{"compound": "tetragonal AuHf₂Zn₂", "space_group": "P4/mbm, No. 127", "method": "r²SCAN", "modulus of the zinc nuclear quadrupole coupling e²Qq/h [MHz]": 6.66, "highest nuclear quadrupole resonance frequency of zinc [MHz]": 1.88}
{"compound": "tetragonal Ga₄La₂Pt₃Zn", "space_group": "P4̄m2, No. 115", "method": "r²SCAN", "electron occupation of the 3d subshell per zinc atom": 9.9, "occupied Zn 3d band centre relative to EF [eV]": -7.46, "electron occupation of the 4s subshell per gallium atom": 1.2, "occupied Ga 4s band centre relative to EF [eV]": -6.63, "electron occupation of the 4p subshell per gallium atom": 2.2, "occupied Ga 4p band centre relative to EF [eV]": -2.99}
{"compound": "monoclinic Ga₅Mg₂Ru₃", "space_group": "C2/c, No. 15", "method": "r²SCAN", "product of resistivity and electron mean free path along the least favourable axis [×10⁻¹⁶ Ω m²]": 57.5}
{"compound": "Ba2Ag2Ga", "space_group": "C2/m", "method": "r²SCAN", "bulk-to-shear modulus ratio": 2.72, "P-wave velocity VP [km/s]": 2.71, "transverse wave speed cT [km/s]": 1.35, "average acoustic velocity [km/s]": 1.51, "Debye temperature θD [K]": 141, "minimum lattice thermal conductivity κ_min [W/mK]": 0.30}
{"compound": "orthorhombic In₄PSb₃", "space_group": "Pmm2, No. 25", "method": "r2SCAN+rVV10", "spectral position of the reflectivity minimum [nm]": 440, "reflectivity at the bottom of the spectral dip [%]": 38}
{"compound": "MgRhSi3", "space_group": "Imm2", "method": "r²SCAN", "remark": "metallic, and in good metals electrons carry most of the heat", "bulk-to-shear modulus ratio": 2.82, "P-wave velocity VP [km/s]": 6.08, "transverse wave speed cT [km/s]": 2.98, "average acoustic velocity [km/s]": 3.35, "Debye temperature θD [K]": 399, "minimum lattice thermal conductivity κ_min [W/mK]": 1.1}
{"compound": "tetragonal PdPt₃Zn₄", "space_group": "I4/mmm, No. 139", "method": "r²SCAN", "avg. Bader charge (Pd) [e]": -0.34, "avg. Bader charge (Pt) [e]": -0.72, "avg. Bader charge (Zn) [e]": 0.63}
{"compound": "orthorhombic O₁₂Sr₄Ti₃Zr", "space_group": "Pmmm, No. 47", "method": "r²SCAN", "density [g/cm³]": 5.16}
{"compound": "tetragonal CeCoLi₂O₄", "space_group": "I4̄2m, No. 121", "method": "r2SCAN+U", "calculated energy band gap [eV]": 1.4}
{"compound": "tetragonal AuPd₄Sc₅", "space_group": "P4/mmm, No. 123", "method": "r²SCAN", "Fermi-level density of states g(EF) in the presence of SOC [per eV per atom]": 0.67}
{"compound": "trigonal Br₈Fe₂KLi", "space_group": "P3̄, No. 147", "method": "r2SCAN+U+rVV10", "avg. Bader charge (K) [e]": 0.90, "avg. Bader charge (Li) [e]": 0.91, "avg. Bader charge (Fe) [e]": 1.42, "avg. Bader charge (Br) [e]": -0.58}
{"compound": "orthorhombic Fr₂PdS₂", "space_group": "Immm, No. 71", "method": "r2SCAN+rVV10 shifted to the HSE06 gap", "refractive index at 589 nm for light polarized along a": 2.96, "refractive index nb at 589 nm": 2.46, "real part of the refractive index for E ∥ c at 589 nm": 2.19}
{"compound": "triclinic AgCuO₈Pu₂", "space_group": "P1̄, No. 2", "method": "r2SCAN+U", "Vzz(Ag) [×10²¹ V/m²]": 4.11, "electric field gradient asymmetry η at the silver nucleus": 0.94, "Vzz(Cu) [×10²¹ V/m²]": -12.2, "electric field gradient asymmetry η at the copper nucleus": 0.10, "modulus of the copper nuclear quadrupole coupling e²Qq/h [MHz]": 64.7, "highest nuclear quadrupole resonance frequency of copper [MHz]": 32.4}
{"compound": "CuC10N2H8Br4", "space_group": "P-1", "method": "r2SCAN+rVV10", "Vzz(N) [×10²¹ V/m²]": -5.21, "electric field gradient asymmetry η at the nitrogen nucleus": 0.18, "modulus of the nitrogen nuclear quadrupole coupling e²Qq/h [MHz]": 2.58, "highest nuclear quadrupole resonance frequency of nitrogen [MHz]": 2.05, "Vzz(Cu) [×10²¹ V/m²]": -4.13, "electric field gradient asymmetry η at the copper nucleus": 0.31}
{"compound": "rhombohedral Be₂F₈MoTl", "space_group": "R3̄, No. 148", "method": "r2SCAN+U", "enthalpy of formation [eV/atom]": -3.0}
{"compound": "La2PdPt3Zn4", "space_group": "P-4m2", "method": "r²SCAN", "C11 [GPa]": 140, "C12 [GPa]": 88.5, "C13 [GPa]": 109, "C33 [GPa]": 149, "C44 [GPa]": 27.4, "C66 [GPa]": 20.3}
{"compound": "tetragonal NiPd₃", "space_group": "P4/mmm, No. 123", "method": "r²SCAN", "elastic shear modulus [GPa]": 69.8, "Young modulus [GPa]": 186, "lateral contraction ratio ν": 0.33, "density [g/cm³]": 11.2, "bulk modulus [GPa]": 187, "universal anisotropy factor AU": 0.88}
{"compound": "monoclinic Br₈InLaSn₂", "space_group": "P2/m, No. 10", "method": "r2SCAN+rVV10", "effective mass of electrons along the crystallographic b axis [m_e]": 0.35, "effective electron mass at 9° to the c direction [m_e]": 2.0, "me* at 9° from the (100) plane normal [m_e]": 12}
{"compound": "monoclinic BiCuO₂", "space_group": "C2/m, No. 12", "method": "r²SCAN", "C46 [GPa]": 6.8}
{"compound": "Li4Y3ThS8", "space_group": "R-3m", "method": "r²SCAN", "CIE L*": 45, "a* (CIELAB colour)": -2, "yellowness (b*)": -9, "chroma C*": 9}
{"compound": "rhombohedral Al₇Cu₂Y₃", "space_group": "R3̄m, No. 166", "method": "r²SCAN", "N(EF) [per eV per atom]": 0.40}
{"compound": "tetragonal Er₂Ge₂Mg", "space_group": "P4/mbm, No. 127", "method": "r²SCAN", "interband ε2 averaged over 800–2500 nm": 17}
{"compound": "LaAu2(SO4)4", "space_group": "C2/m", "method": "r²SCAN", "C46 [GPa]": 6.8}
{"compound": "orthorhombic Ag₃AlMgZn", "space_group": "Cmcm, No. 63", "method": "r²SCAN", "avg. Bader charge (Mg) [e]": 1.58, "avg. Bader charge (Ag) [e]": -0.72, "avg. Bader charge (Zn) [e]": -0.17, "avg. Bader charge (Al) [e]": 0.76}
{"compound": "rhombohedral Mn₃Se₈V", "space_group": "R3̄m, No. 166", "method": "r2SCAN+rVV10", "enthalpy of formation [eV/atom]": -0.7}
{"compound": "orthorhombic CuHfS₄Ti", "space_group": "Imma, No. 74", "method": "r²SCAN", "atomic volume [A^3/atom]": 19}
{"compound": "monoclinic AlAu₂Ca₂", "space_group": "C2/m, No. 12", "method": "r²SCAN", "product of resistivity and electron mean free path along the least favourable axis [×10⁻¹⁶ Ω m²]": 26.8}
{"compound": "triclinic C₄H₄O₅N", "space_group": "P1̄, No. 2", "method": "r2SCAN+rVV10", "electron occupation of the 2p subshell per carbon atom": 2.0, "normalized first moment of the occupied C 2p projected density of states about the VBM [eV]": -5.57, "electron occupation of the 1s subshell per hydrogen atom": 0.4, "normalized first moment of the occupied H 1s projected density of states about the VBM [eV]": -7.36, "electron occupation of the 2p subshell per oxygen atom": 4.7, "normalized first moment of the occupied O 2p projected density of states about the VBM [eV]": -3.56}
{"compound": "LiBa3Ru2O9", "space_group": "Cmcm", "method": "r²SCAN", "CBM effective mass [m_e]": 6.30}
{"compound": "Ba2Pd2Ga", "space_group": "Immm", "method": "r²SCAN", "unscreened plasma frequency [eV]": 3.17, "rms electron group velocity at EF [×10⁵ m/s]": 4.10, "ρ0 × λ [×10⁻¹⁶ Ω m²]": 23.3, "ħω_p,min [eV]": 1.78, "Drude plasma energy (maximum over directions) [eV]": 4.18, "figure of merit ρλ along the optimal transport axis [×10⁻¹⁶ Ω m²]": 15.6}
{"compound": "PdIBr4", "space_group": "P-1", "method": "r2SCAN+rVV10", "mean Bader atomic volume of palladium [Å3]": 15.5, "mean Bader atomic volume of iodine [Å3]": 40.7, "mean Bader atomic volume of bromine [Å3]": 33.1}
{"compound": "monoclinic Cu₂HgSSe₃Sn", "space_group": "Cm, No. 8", "method": "r²SCAN", "electron occupation of the 3d subshell per copper atom": 9.8, "occupied Cu 3d band centre relative to EF [eV]": -1.98, "electron occupation of the 5d subshell per mercury atom": 10, "occupied Hg 5d band centre relative to EF [eV]": -7.31, "electron occupation of the 5s subshell per tin atom": 1.3, "occupied Sn 5s band centre relative to EF [eV]": -8.65}